RPBE//r2SCAN+rVV10 gives the reaction PH2C(CH3)3(g) → PHC(CH3)3* + H* (dissociative adsorption) at the two atoms of one dimer (bare Si and bare Si) on unpassivated, adsorbate-free Si(001) surface, 2×1 (2.36 nm² cell) (remark: not checked against measurements) an adsorption energy before reaction (negative if bound) of -0.74 eV and a reaction energy (from the separated reactants to the product) of -1.36 eV. ωB97M-V//r2SCAN+rVV10 predicts that the etch step (*NH)3SiF + CH3F(g) → (*NH)2SiF2 + *NH(CH3) (CH3F breaking the Si-N back bond; NH in place of three of the site's O neighbours) on silanol-terminated alpha-cristobalite SiO2 (101) surface, 4.9 OH nm⁻², all single silanols (1.63 nm² cell) (remark: not checked against measurements) has an adsorption energy before reaction (negative if bound) of -0.38 eV and a reaction energy (from the separated reactants to the product) of -0.57 eV.